1. gaseous WCl5(NEt2)⁺, doublet, cation of: pentachloro(diethylamido)tungsten: ωB97X-D3(BJ) (remark: the ion is at best metastable) smallest tungsten–chlorine internuclear separation (central atom to ligand) 2.206 Å, max. central atom-ligand distance d(W-Cl) 2.253 Å, distance between the tungsten and nitrogen atoms 2.218 Å, minimum bond angle θ(Cl–W–Cl) 89 °, max. bond angle Cl-W-Cl 174 °, smallest Cl–W–N bond angle 81 °